Computed values

formula; space group; case; functional; remark; result
MoSeS; P-3m1, trigonal; V_Mo; r2SCAN+rVV10 with HSE06 band edges; -; unpaired-spin count for q = +1 1
potassium sodium tin phosphide (K3Na2SnP3); Cmce, orthorhombic; Al_Sn; r2SCAN+rVV10 with HSE06 band edges; further charges may be stable; PL band width W(300 K) for electron capture by the 0 state 0.33 eV
copper tungsten oxide (Cu2WO5); C2/m, monoclinic; (100) facet, outermost layer 2 O, subsurface Cu, from the bulk band edges; HSE06; -; ionization energy 7.2 eV
Y2(CO3)3; I213, cubic; Ca_Y; r2SCAN with HSE06 band edges; further charges may be stable; "unpaired-spin count for q = 0 1; unpaired-spin count for q = -1 0.00"